First-principles data

## Zn2MgS2Se [I4mm]
LDA results
mean density of states in a window of roughly ±0.2 eV centred on E_F: 0.086 states/eV per atom

## AgSnBi [Cm]
HSE06 results
mean density of states in a window of roughly ±0.2 eV centred on E_F: 0.219 states/eV per atom
Fermi-surface average of v_F: 6.461 10⁵ m/s

## CuBeSe2 (copper beryllium selenide) [I-42d], uniaxial [110] strain of -0.5%
PBEsol results
mean density of states in a window of roughly ±0.2 eV centred on E_F: 0.660 states/eV per atom
energy relative to the unstrained structure: 0.124 meV per atom
uniaxial stress (+ tensile, − compressive): -0.336 GPa

## Hf4C2AsSe [P-6m2], (0001) plane strained biaxially by -2.25%, remaining dimensions unchanged
r2SCAN results
mean density of states in a window of roughly ±0.2 eV centred on E_F: 0.283 states/eV per atom
energy relative to the unstrained structure: 21.42 meV per atom
mean biaxial stress (tension positive): -10.05 GPa

## AlSnIr2Fe2Ti2 [P-4m2], uniaxial [110] strain of -3%
HISS results
mean density of states in a window of roughly ±0.2 eV centred on E_F: 0.104 states/eV per atom
spin polarisation in the vicinity of the Fermi level: 95.88 %

## Zr6IrSe2 [P-62m]
PBEsol results
remark: doubtful: the k-mesh, or the interpolation on it, may be too coarse
mean density of states in a window of roughly ±0.2 eV centred on E_F: 0.571 states/eV per atom

## intermetallic CoNi7 [P-6m2]
PBEsol results
mean density of states in a window of roughly ±0.2 eV centred on E_F: 1.716 states/eV per atom
spin polarisation in the vicinity of the Fermi level: -80.61 %
maximum site-projected spin moment: 1.740 Bohr magnetons
magneto-crystalline anisotropy energy per atom (positive values indicate an easy axis): 0.021 meV per atom
K_MCA (> 0 for an easy axis): 0.327 MJ/m³
atomic orbital magnetic moment (most magnetic element): 0.081 Bohr magnetons

## AlMo4GeC2 [P-6m2]
mBEEF results
mean density of states in a window of roughly ±0.2 eV centred on E_F: 0.526 states/eV per atom